DFT results

## TiSi₃C₄ (#156)
DFT (PBEsol) results
elastic-constant Debye temperature TD: 797.3 K

## C₃Si₇ (#44)
PET-OMAD-S (machine-learned potential) results
transverse sound velocity vt of the polycrystalline aggregate: 5.467 km s⁻¹
elastic-constant Debye temperature TD: 757.7 K

## α-lithium metaborate, neutral lithium monovacancy (V(Li)), pure-element reservoirs, 32-atom supercell
r²SCAN+rVV10 results
remark: doubtful: it includes the strain energy of another functional's geometry
defect formation enthalpy ΔHf: 5.9 eV

## Zn5S2Se2Te (Imm2), (010) surface, 8.0 Å film
MACE-MPA-0 (machine-learned potential) results
surface energy γ: 0.3 J/m²

## ScZnAlO4 (R3m)
MACE-MPA-0 (machine-learned potential) results
ΔEf: -2.9 eV/atom

## Ga2PSb (R3m), neutral Sb-on-P antisite, 28-atom cell, from the pure elements
DFT (PBE) results
defect formation enthalpy ΔHf: 0.3 eV

## K3AgCr2O8 (P-3m1)
DFT (PBE) results
lattice constant a: 5.942 Å
lattice parameter c: 7.665 Å
D_calc: 3.239 g/cc
mean nearest-neighbor separation: 1.944 Å
average distance from K to the nearest atom: 2.740 Å

## Hf₄TiS₂Se₈ (#156)
PBE+D3(BJ) results
DOS within ~0.4 eV of EF: 0.160 states/eV per atom

## TiNiSi(100) surface (#129), 5.4 Å slab
DFT-LDA results
DOS within ~0.2 eV of EF: 1.016 states/eV per atom

## In₃Al₂GaP₃As₃(010) surface (#8), 6.1 Å slab
DFT-LDA results
remark: doubtful: it includes the strain energy of another functional's geometry
surface energy γ: 0.9 J/m²

## Zn₃CdTe₄ (#215)
PET-OMAD-S (machine-learned potential) results
ΔEf: -0.4 eV/atom

## HfSnO₄ (#113), hafnium-site germanium (Ge(Hf)), 1 in every 4 substituted
DFT (PBEsol) results
remark: doubtful
energy of substitution: 5.6 eV

## CaCdS2O8 (Amm2)
DFT (PBEsol) results
volume: 12 Å^3/atom

## IrCoNi₂Si₄ (#6)
MACE-MPA-0 (machine-learned potential) results
volume: 13 Å^3/atom

## KO₃Br(11-20) surface (#160), 11.8 Å slab
HSEsol results
electron affinity: 2.1 eV

## BiIr₂NbS₈ (#31), 2D form, 2-layer
HSE06 hybrid DFT results
electron affinity: 5.5 eV

## MoSeTe (#62)
r²SCAN+D3(BJ)-ATM results
remark: doubtful
CBM effective mass: 0.61 m₀

## TaWSSe₃ (#156), neutral interstitial selenium (Seᵢ), pure-element reservoirs, 24-atom supercell
PET-OMat-S (machine-learned potential) results
remark: doubtful: it includes the strain energy of another functional's geometry
defect formation enthalpy ΔHf: 3.6 eV

## TiW (Cmmm), (100) surface, 7.9 Å film
EAM (force field) results
surface energy γ: 2.3 J/m²

## CuO (P42/mmc), (101) surface, 7.7 Å film
PW91 results
surface energy γ: 0.8 J/m²

## ScTiFe₂O₆ (#146)
r2SCAN meta-GGA results
remark: not the ground state
magnetization M: 0.9 μB per atom

## Mo₂S₃Se (#164), neutral molybdenum monovacancy (V(Mo)) (next to 6 S), pure-element reservoirs, 36-atom supercell
PET-OMat-S (machine-learned potential) results
remark: doubtful: it includes the strain energy of another functional's geometry
defect formation enthalpy ΔHf: 6.0 eV

## TiPd₂Te₄Se₂ (#156), 2D form, 2-layer
PBE+D3(BJ) results
DOS within ~0.2 eV of EF: 0.541 states/eV per atom

## WSeTe (#186), 2D form, number of layers: 1
rVV10 results
cleaving energy: 0.5 J/m²